compound; space group; theory; result; lab value
manganese orthosilicate (Mn₂SiO₄); Imma, no. 74; r²SCAN+U; ΔH_f -2.49 eV per atom; Mn2SiO4 (tephroite, Pnma): formation enthalpy -2.5637 eV/atom (298.15 K)
CdPd₂Li; Fm3̄m, no. 225; DFT (r2SCAN); ΔH_f -0.46 eV per atom; -
Ti3W2O11Cl2; P21; DFT (r2SCAN); magnetic moment 0.00 μB per atom; -
CoCl₂·2H₂O; I4̄m2, no. 119; DFT (r2SCAN); "ρ_calc 2.64 g/cm³; atomization energy per atom 3.50 eV per atom"; CoCl2(H2O)2 (monoclinic, C2/m): density 2.477 g/cm³
AlOs₃Zr₂; P6₃/mmc, no. 194; DFT (r2SCAN); "DOS(E_F)/(mean DOS on the fuller side) 0.95; fuller-side mean DOS ⟨N(E)⟩ 0.90 per eV per atom"; -
SnP₄F₂; Pm, no. 6; optB86b-vdW; V/N 18.9 Å³ per atom; -
CoSr₂O₄; C2/m, no. 12; r²SCAN+U; "maximum local moment m_max 2.97 μ_B; volume magnetization μ_0M 0.00 T; energetic preference for ferromagnetism over the lowest-lying alternative ordering -30.3 meV per magnetic atom"; -
SnCaSr₂Se₄; Cm, no. 8; DFT (r2SCAN); V/N 29.3 Å³ per atom; -
SiHS; I4₁, no. 80; DFT (r2SCAN); "ρ_calc 1.50 g/cm³; energy above the lowest-energy combination of other phases 41 meV atom⁻¹; atomization energy per atom 3.67 eV per atom"; -
Co₂Mn₂N; P4/mmm, no. 123; DFT (r2SCAN); "shear modulus of elasticity 77.9 GPa; Young modulus 195 GPa"; -
LuNa₃Sb₂; P3̄m1, no. 164; DFT (r2SCAN); ΔH_f -0.68 eV per atom; -
Gd(OH)2Cl·H2O; P21/m; r²SCAN+rVV10; magnetic moment 0.00 μB per atom; -